Within PBE0@PBE, Li3Sb (Fm-3m) (+0.8% uniaxial strain along [110]) is found to have a computed electronic band gap of 1.78 eV. In experiments on unstrained Li3Sb (β, Fm-3m), the band gap is 1.25 eV.
chalcopyrite magnesium germanium arsenide was studied in GGA-PBEsol, where its computed direct gap Eg,dir equals 0.678 eV.
elemental silver (Fm-3m) was studied in GGA-PBE, where its electronic DOS in a window of about ±0.4 eV centered on the Fermi energy equals 0.261 states/eV per atom.
Within GGA-PBEsol, B3 aluminium phosphide (-1% uniaxial deformation along [111]) is found to have a bulk modulus K of 89 GPa. As measured, unstrained AlP (F-43m) has a bulk modulus of 95 GPa.
B2 AuMg was studied in GGA-PBE, where its electronic DOS in a window of about ±0.2 eV centered on the Fermi energy equals 0.283 states/eV per atom, its mean carrier speed at the Fermi energy equals 12.99 10⁵ m/s, its polarization-averaged intraband plasma energy equals 8.712 eV and its direction-averaged ρλ equals 8.894 10⁻¹⁶ Ω m².
InBN2 (P-4m2) was studied in GGA-PBEsol, where its density equals 6.426 g cm⁻³, its average distance from each atom to its closest neighbor equals 1.777 Å, its a equals 2.920 Å, its c equals 4.657 Å and its mean In-site bond distance (CN = 4) equals 2.114 Å.
β-strontium cyanamide (+1.6% isotropic strain within the (0001) plane) was studied in GGA-PBEsol, where its directionally averaged hole effective mass (harmonic mean) equals 0.871 m_e, its energy relative to the unstrained structure equals 2.177 meV per atom and its average of the two in-plane principal stresses (tension taken as positive) equals 1.384 GPa.
Ti4V2CN (P-3m1) (cell parameters taken from Ti4Al2CN) was studied in r²SCAN, where its computed electronic band gap equals 0.00 eV.
A15 Ta3Si (Pm-3n) was studied in GGA-PBEsol, where its electronic DOS in a window of about ±0.2 eV centered on the Fermi energy equals 1.045 states/eV per atom.
Within GGA-PBEsol, SrRu2P2 (I4/mmm) is found to have a formation energy from the elements of -0.96 eV atom⁻¹.
Within GGA-PBEsol, NaLi5S3 (Imm2) is found to have a formation energy from the elements of -1.28 eV atom⁻¹.
titanium(II) sulfide (P4/nmm) was studied in CHGNet 0.3.0 (machine-learned potential) (remark: doubtful: it relaxed to a cell whose proportions differ from the given one's by over 8%), where its bulk modulus K equals 46 GPa.